Simulation summary

[HSE06 + a hydrogenic model with r2SCAN's band mass] rock-salt PbSe [Fm-3m, No. 225], H substitutional on Se (HSe) (remark: spin-orbit coupling matters here, and is left out; this method missed its lab check): (+1/0) level relative to the valence band maximum = 0.72 eV, (+1/0) level's depth below the conduction band minimum = 0.00 eV
[r²SCAN] bulk GaSb (F-43m) in which 3.12% of the gallium sites are occupied by aluminum (impurity density 5.5×10²⁰ cm⁻³), periodic array of neutral dopants, at the undoped r2SCAN+rVV10 lattice, no spin-orbit coupling (remark: the same calculation in HSE06 missed its lab check): calculated change in Eg with doping (host-like valence edge to host-like conduction edge) = 0.047 eV
[GGA-PBEsol] diffusion of the pair of substitutional Ag and a vacancy on Ni sites along the Σ5 (310)[001] symmetric tilt grain boundary in CsCl-type NiAl (remark: not checked against measurements): ΔE_seg (reference: same defect in bulk NiAl, negative = segregation favored) = -1.49 eV
[r2SCAN ΔSCF on r2SCAN+rVV10 geometries] hydroxylated β-Ga2O3(010), with 5.8 terminal OH and 5.8 bridging OH per nm², C atom (in C2H3O2; bonded to 2 O and C) of the adsorbed product of the step OH* + AcOH → OAc* + H2O, coverage 0.73 per nm² (remark: not checked against measurements; the product may have lower forms; less sure, as electrons probably drifted into a level that the hole pulls down): chemical shift ΔEb of the carbon 1s binding energy relative to carbon bonded to 2 oxygen atoms and to carbon in AcOH vapour = -1.43 eV, final-state contribution to the C 1s core-level shift relative to C bonded to 2 O and C in gas-phase AcOH = -1.66 eV
[rev-vdW-DF2 on r2SCAN+rVV10 geometries] GeSe glass, reaction Ge-Se + H2O → Ge-OH + H-Se of one molecule with one Ge-Se bond, at one 2.47 Å bond picked as typical, with the attacked Ge bonded to 2 Se and 2 Ge, and the leaving Se to 3 Ge at angles of 111° and 116° to the bond (remark: the same calculation in r2SCAN+rVV10 missed its lab check on reaction energies; a learned potential made the glass): reaction energy relative to the gas-phase molecule and the pristine glass (negative = exothermic) = 0.85 eV
[PBEsol with spin-orbit coupling] In₂S₂Se monolayer, α-In₂Se₃ structure, sulfur-indium-sulfur-indium-selenium from the bottom, the polar form is the one with its fourfold metal below, in the reversed form with its fourfold metal above, on the polar form's lattice (remark: not checked against measurements): calculated band gap = 1.43 eV
[HSE] C [Fd-3m], Y on C's site, charge 0, spin 1/2, about Cs symmetry, nucleus: C with 4 C at 1.50 to 1.59 Å and 1 Y at 2.39 Å, 1.5 Å from the atom with the most spin, mean of 2 alike: A_iso(¹³C) = -13.1 MHz, dipolar part of the ¹³C hyperfine interaction, (A∥ − A_iso)/2 = 1.12 MHz, Voronoi spin population of the atom = -0.002 electrons, s-orbital spin population in the atom's PAW sphere = -0.002 electrons, atomic p spin population ρp (PAW sphere) = -0.007 electrons
[LAK on r2SCAN geometries] amorphous ternary oxide containing indium and zinc in a mole ratio of 1 to 1, In atom (bonded to 6 O; 3.61 Å from the defect) at an O vacancy holding one H (charge +1; as H on metal; the missing O was bonded to 2 In and 2 Zn; nearest metals Zn at 1.9 Å, In at 2.1 Å, Zn at 2.6 Å, In at 3.0 Å and In at 3.6 Å) (remark: such values missed their lab check, which had only other elements; a learned potential made the glass): ¹¹⁵In NMR quadrupolar coupling parameter C_Q = 136 MHz
[rev-vdW-DF2//r2SCAN+rVV10] initially bare Si(111), with adatoms and rest atoms (2×2), after adsorbing 15.6 Br per nm², removal of one surface atom as SiBr2(g), 1.53 nm² cell (remark: not checked against measurements; a rebuilt layer, which a real surface needn't reach; an upper bound): E_rem, lowest value among the sites found, any ligands sourced from the surface = 1.67 eV
[PBEsol on HSE06 geometries] bixbyite In2O3 [Ia-3], Ir on In's site, charge +3, spin 3/2, on the In site with 6 O at a mean 2.18 Å, about S6 symmetry, nucleus: In with 6 O at 2.11 to 2.27 Å, 3.88 Å from the atom with the most spin, mean of 6 alike: indium-115 quadrupole coupling constant eQV_zz/h = -140 MHz, Voronoi spin population of the atom = 0.002 electrons
[r2SCAN+rVV10] α-quartz SiO2(10-10) with 7.6 vicinal silanols per nm², after adsorbing 3.1 HF per nm², 1.31 nm² cell: mean net Bader charge before modification, lifted surface O atoms bonded to 1 added H atoms = -1.47 e, final mean Bader charge on lifted surface O with 1 bonds to added H = -1.22 e
[RPBE on r2SCAN geometries] orthorhombic TiSi₂ [Cmcm, No. 63], Fe in solid solution, rich limits set by the pure elements or spontaneous vacancies, ignoring other compounds (remark: not checked against measurements; this route is in doubt): activation energy for interstitial diffusion at equilibrium under Ti-rich conditions, referenced to the most stable site = 3.94 eV, activation energy for interstitial diffusion at equilibrium under Si-rich conditions, referenced to the most stable site = 3.71 eV
[RPBE//rev-vdW-DF2] SiF₄* → SiF₃* + F* on Si-terminated PtSi(011) (b < a < c) with 10.1 Si nm⁻² preadsorbed, 1.58 nm² cell (remark: the reactant is unbound in this method, so this means little): activation energy from the adsorbed reactant = 1.05 eV
[r2SCAN + SOC] orthorhombic Ta₃B₄ [Immm, No. 71] (remark: not checked against measurements): Sharvin conductance per unit area through the (111) plane = 0.682 ×10¹⁵ S/m², ⟨G/A⟩ in the ballistic limit, averaged over all plane normals = 0.667 ×10¹⁵ S/m²
[RPBE] Si dangling bond with back-bonds to two Si and one Ge near the interface between the HfO₂/SiO₂ bilayer and Si₀.₇₅Ge₀.₂₅(001) pseudomorphic to Si, 0.4 Å into the Si0.75Ge0.25 from interface 1, the upper (001) face of Si0.75Ge0.25 against SiO2, total charge 0, reaction: Si• + H2 → Si-H + H (remark: one path at one site in one model; the same calculation in HSE06 missed its lab check): ΔE_rxn (separated reactants → separated products) = 1.26 eV
[HSE] bixbyite Y₂O₃, Ge–H defect pair (Ge_Y–Hᵢ), charge +1, spin 1/2, on the Y site with 6 O at a mean 2.28 Å, about C1 symmetry, nucleus: O with 3 Y at 2.23 to 2.25 Å, 2.59 Å from the atom with the most spin (remark: this charge is never the stable one): ¹⁷O A_iso = -37.0 MHz, anisotropic part b of the ¹⁷O hyperfine interaction (A∥ = a_iso + 2b) = -12.1 MHz, quadrupolar coupling constant χ of oxygen-17 = -1.27 MHz, EFG asymmetry (Vxx − Vyy)/Vzz = 0.59, Voronoi spin population of the atom = 0.079 electrons, s-orbital spin population in the atom's PAW sphere = 0.005 electrons
[HISS] O dangling bond with a single Si back neighbor near the interface of an amorphous SiO₂ film on monolayer MoS₂, 1.1 Å into the amorphous SiO2 from interface 1 (remark: one site in one model; includes a wider rearrangement of the stack; the defect moves or rebonds away from this site; the same calculation in HSE06 missed its lab check): +1/-1 transition energy above the valence-band top of single-layer MoS₂ = 0.21 eV
[DD-r2SCAN] wurtzite GaN [P6₃mc, No. 186], Mn–S defect pair (MnGa–SN), net spin 4 μB at charge +1 and 5 μB at charge 0, in a metastable form at charge +1 (remark: the carrier changes its orbital on the way; such barriers missed their lab check, and real ones can be far lower): classical thermal barrier for electron capture from the 1D configuration-coordinate model, starting charge state +1 = 0.91 eV, Marcus barrier height for electron trapping at the defect with charge +1 = 1.03 eV, Marcus barrier for valence-band hole capture by the 0 charge state = 0.14 eV
[HSE] monoclinic ZrO₂, Mg–N defect pair (MgZr–NO), charge 0, spin 1/2, on the O site with 3 Zr at a mean 2.09 Å, about C1 symmetry, nucleus: N with 1 O at 1.37 Å, 2 Zr at 2.24 to 2.26 Å and 1 Mg at 2.39 Å, part of the defect and with the most spin: atomic p spin population ρp (PAW sphere) = 0.471 electrons
[r2SCAN with HSE06 band edges] monoclinic HfO₂ [P2₁/c, No. 14], Si interstitial (Siᵢ), in the growth that favours it most, with chemical potentials relative to the elements of 0 eV for Si (remark: a lower state may be missing; not checked against measurements): formation energy at the VBM for charge state -1 = 11.19 eV, formation energy at the VBM for charge state -2 = 15.54 eV
[r²SCAN] Y segregated at the Σ9 (114)[1-10] symmetric tilt grain boundary in bcc Mo, one solute atom per 0.84 nm² (remark: this method missed its lab check): segregation energy at the most stable site, relative to a substitutional site in bulk Mo (negative = favorable segregation) = -2.62 eV
[RPBE on r2SCAN geometries] cubic AuAl₂ [Fm-3m, No. 225], Ti substitutional on Au (TiAu) (remark: not checked against measurements): solution energy of Ti relative to bulk Ti and bulk Au = 3.28 eV
[r2SCAN + one-dimensional multiphonon theory with HSE06 coupling] beta-Si₃N₄, C–vacancy defect pair (CN–VN), on the N site with 3 Si neighbours at a mean 1.73 Å and the N site with 3 Si neighbours at a mean 1.74 Å, net spin 1 μB at charge +1 and 0 μB at charge 0, in a metastable form at charge +1 (remark: one charge is never the lowest (negative U); from an extrapolated curve; such values missed their lab check badly, and real capture can be far faster): hole capture cross-section σp at 300 K via direct multiphonon emission, defect charge q = 0 before capture = 3.2e-15 cm²
[optB88-vdW//rev-vdW-DF2] RhF2 adsorbed on Al/Rh-terminated RhAl(110) precovered with 5.9 Al(CH3) per nm², 1.01 nm² cell (remark: the same calculation in rev-vdW-DF2 missed its lab check on clean surfaces; the layer rearranges into a higher form than its reference, and a lower one may exist): reaction energy of formation from solid rhodium, gaseous HF and gaseous H₂ = -0.01 eV, change in adsorbate binding energy from the clean surface (positive = weakened, negative = strengthened) = 0.55 eV
[HSE06 on r2SCAN geometries] amorphous ternary oxide containing indium and zinc in a mole ratio of 1 to 2, O atom (bonded to 1 In and 3 Zn; 3.79 Å from the defect) at interstitial H (charge +1; as a hydroxyl; nearest metals Zn at 2.3 Å, Zn at 2.5 Å, Zn at 2.5 Å, In at 2.6 Å and Zn at 2.7 Å) (remark: such values missed their lab check; a learned potential made the glass; the sign means little, as η is near 1): NQCC C_Q for ¹⁷O = -2.79 MHz
[TASK] Fe_Ga substitutional defect near the Al₂O₃/GaN(0001) interface, 3.4 Å into the GaN from interface 1, the Ga face, (0001), of GaN against Al2O3 (remark: one site in one model; shallow levels aren't counted): stable charge state q at EF = EV (GaN) = 0.00 e, stable charge state for the Fermi level at the GaN conduction band minimum = -1 e
[r²SCAN] hexagonal MoP [P-6m2, No. 187], Ag in solid solution, rich limits set by the pure elements or spontaneous vacancies, ignoring other compounds (remark: not checked against measurements): activation energy for interstitial diffusion at equilibrium under Mo-rich conditions, referenced to the most stable site = 5.66 eV, activation energy for interstitial diffusion at equilibrium under P-rich conditions, referenced to the most stable site = 6.50 eV
[HSE06 (relaxed in HSE06)] H at an interstitial site in amorphous In-W-Zn oxide (In:W:Zn = 3:1:2 at. ratio), 155-atom sample no. 6, Fermi level at the conduction band minimum, against ½H2 (remark: a learned potential made the glass; the activation energy is too high, to judge by measurements on In-Ga-Zn oxides): E_f + Em (lowest formation energy, long-range migration barrier), q = +1 = 0.67 eV
[transition-state theory on PBEsol with r2SCAN+rVV10's prefactor] lone Cu adatom on stepped Ag(111) at the B step (triangular microfacet) (remark: the same calculation in r2SCAN+rVV10 missed its lab check on barriers; only a scale, as the barrier is under 3 kT): per-path rate constant for adatom hopping on the terrace at 100 °C = 1.3e+11 s⁻¹, per-path rate constant for adatom hopping on the terrace at 250 °C = 2.9e+11 s⁻¹, per-path rate constant for adatom hopping on the terrace at 400 °C = 4.5e+11 s⁻¹
[rev-vdW-DF2 with HSE06 band edges] rhombohedral Bi₂Se₃, Sn substitutional on Bi (SnBi), with the pure elements as reservoirs (remark: not checked against measurements): defect formation energy E^f for a mid-gap Fermi level = 0.23 eV, most stable charge state with the Fermi level at midgap = 1 e
[HSE06 on r2SCAN geometries] amorphous ternary oxide containing indium and gallium in a mole ratio of 1 to 5, Ga atom (bonded to 5 O; 2.55 Å from the defect) at an O vacancy (charge +2; the missing O was bonded to 1 In and 2 Ga; nearest metals In at 2.3 Å, Ga at 2.5 Å, Ga at 2.9 Å, Ga at 3.1 Å and Ga at 3.3 Å) (remark: such values missed their lab check; a learned potential made the glass; includes a lasting rearrangement of the glass): ⁷¹Ga C_Q = 36.8 MHz
[DD-PBE0 on r2SCAN+rVV10 geometries] CaTiO₃-based perovskite alloy with 1 Nd on the Ca sublattice and 1 Al on the Ti sublattice per 8 formula units, one quasi-random cell, stress-free, space group P1 (remark: not checked against measurements; 4f levels left out): calculated band gap = 3.92 eV